First-principles data

stannite copper cadmium tin sulfide, point defect Mn_Sn, 1 in every 4 substituted | HSE06 (remark: doubtful: the moment doesn't fit the electron count, so bands are partly filled on this k-mesh) | calculated width of the largest electronic gap close to EF: 0.834 eV | calculated energy separation between the highest filled and lowest empty states: 0.000 eV | cell spin magnetic moment: 3.248 Bohr magnetons | highest spin magnetic moment among all atomic sites: 4.135 Bohr magnetons; vs observed: undoped Cu2CdSnS4 (tetragonal, I-42m): band gap 1.4 eV
In₃AlGaSbAs₄ (No. 8) | MACE-MPA-0+D3(BJ) (machine-learned potential) | formation enthalpy: -0.2 eV per atom
GaSF, Sn substituting for Ga in a sheet, 1 in 12 | HSE06 (remark: doubtful) | IP: 7.0 eV
CuCrS2 (R3m) | WC | net magnetic moment μ: 0.8 μB per atom
intermetallic Ta₂Nb₅ (No. 139), point defect V_Ta⁰, 35-atom simulation cell, Nb-rich chemical potentials | HSE06 (remark: doubtful: it includes the strain energy of another functional's geometry) | energy of formation: 3.1 eV
scandium palladium germanide (ScPd₆Ge₂) (No. 189) | PBEsol | formation enthalpy: -0.6 eV per atom
intermetallic V₅Cr₄Zn (No. 123) | PBEsol | K0: 215 GPa
full-Heusler YPd₂Sn | HISS | density of states within about 0.2 eV of the Fermi energy: 0.377 states/eV per atom | average electron speed at the Fermi level: 6.729 10⁵ m/s
intermetallic MnNi₂Al₃, (110)-oriented slab, thickness ~8 Å, Ga replacing the outermost Al atoms | PBEsol | mean nearest-neighbour distance: 2.452 Å | thickness between the outermost atoms: 6.318 Å | shortest interatomic distance between a substituted site and the remainder of the film: 2.456 Å
Cd₁₀SSe₅Te₄ (No. 1) | r2SCAN | lattice parameter along the a axis: 4.441 Å | length of lattice vector b: 7.689 Å | unit cell dimension c: 18.30 Å
MgIn₂O₄ (magnesium indium oxide) (No. 74), point defect Ag_Mg, 1 in every 4 substituted | r2SCAN | energy of substitution: 6.5 eV
strontium ruthenium oxide (SrRu₂O₆) (No. 193), (10-11) facet, 4.1 Å thick | MACE-MPA-0 (machine-learned potential) (remark: doubtful) | γ_surf: 0.6 J m⁻²
FrNa2AsS4 (I-42m), (100) surface, 10.8 Å film | HSE06 | γ_surf: 0.2 J m⁻²
Sc₂Te₃ (scandium(III) telluride) (No. 11), (010) facet, 4.1 Å thick | MS1 | IP: 5.8 eV
intermetallic HfCu₂ (No. 191), (11-20) facet, 12.7 Å thick | HSE06 | density of states within about 0.2 eV of the Fermi energy: 0.452 states/eV per atom
yttrium copper tungsten oxide (YCuW₂O₈) (No. 13), point defect Pb_Cu, 1 in every 4 substituted | r2SCAN | lattice parameter along the a axis: 5.088 Å | length of lattice vector b: 5.863 Å | unit cell dimension c: 10.97 Å | mean dopant-site bond length (CN = 4): 2.405 Å | change in cell volume per atom: 2.176 %
intermetallic Au₈AgZn₆ (No. 148) | PET-OMat-S (machine-learned potential) | K0: 88 GPa
intermetallic CaAuInGa (No. 12), (110) facet, 8.2 Å thick | SOGGA (remark: doubtful) | density of states within about 0.2 eV of the Fermi energy: 0.457 states/eV per atom
potassium lithium zirconium telluride (K₂Li₂ZrTe₄) (No. 21) | LDA | calculated width of the largest electronic gap close to EF: 1.355 eV | calculated energy separation between the highest filled and lowest empty states: 1.355 eV
intermetallic GdCuGa₃ (No. 107), (100) facet, 8.2 Å thick | HSE12 | net magnetic moment μ: 1.4 μB per atom
BiSe₂ (bismuth diselenide) (No. 2), point defect Si_Bi, 1 in every 12 substituted | rVV10 | energy of substitution: 1.1 eV
Pd3Pb2Se2 (R-3m), neutral Pb interstitial, 28-atom cell, from the pure elements | r²SCAN+rVV10 | energy of formation: 2.1 eV
intermetallic WCo₃Ni₄ (No. 139), point defect Mn_Co (next to 4 Co and 8 Ni), 1 in every 12 substituted | r2SCAN | energy of substitution: -0.6 eV
Pt3TeS2Se3 (Cm), sheet, 1 layer | r²SCAN+D3(BJ) (remark: doubtful) | IP: 5.6 eV